At the DFT-PBEsol level, Pt2NiAg2Cu7 in Pmmm (-2.4% biaxial strain in the (001) plane) shows a calculated VBM–CBM gap of 0.00 eV.